DFT results

We ran optB86b-vdW on Rb$_{3}$O (C2/m, monoclinic) and found that its net magnetic moment μ is 0.0 Bohr magnetons per atom.

When Ge$_{2}$AsSe (R$\bar{3}$m, rhombohedral) is calculated with PBEsol, the net magnetic moment μ is 0.0 Bohr magnetons per atom.